Within r2SCAN, GaPd₂Mn in Fm3̄m, no. 225 is found to have an average volume per atom of 15 Å³/atom.
Sn₂PdSr in Cmcm, no. 63 was studied in PBEsol, where its bulk modulus B0 equals 63 GPa.